Calculated properties

Within r2SCAN, TiP3TeO12 [R3c] is found to have an elastic constant (C12) of 95.9 GPa.

monoclinic Ti₂NiGe₂ [#12] was studied in r2SCAN, where its elastic constant (C46) equals 2.0 GPa.

Within r2SCAN, cubic SrLaIr₄ [#216] is found to have an elastic constant (C44) of 46.0 GPa.

Within r2SCAN, monoclinic Hf₂CoGe₂ [#12] is found to have an elastic constant (C13) of 84.5 GPa and an elastic constant (C33) of 237 GPa.

Th3P4-type Nd₃Te₄ was studied in r2SCAN+rVV10, where its elastic constant (C12) equals 43.2 GPa and its elastic constant (C44) equals 21.8 GPa.

Within r2SCAN+rVV10, triclinic (O₂)RhF₆ [#2] is found to have an elastic constant (C14) of 0.3 GPa and an elastic constant (C15) of 0.0 GPa.

Within r2SCAN, Sc2FeAl [P4/mmm] is found to have an elastic constant (C11) of 103 GPa, an elastic constant (C12) of 75.9 GPa, an elastic constant (C13) of 57.4 GPa, an elastic constant (C33) of 103 GPa, an elastic constant (C44) of 54.9 GPa and an elastic constant (C66) of 69.3 GPa.

monoclinic Ti₂V₂Mo [#12] was studied in r2SCAN, where its elastic constant (C15) equals -10.4 GPa and its elastic constant (C25) equals -2.4 GPa.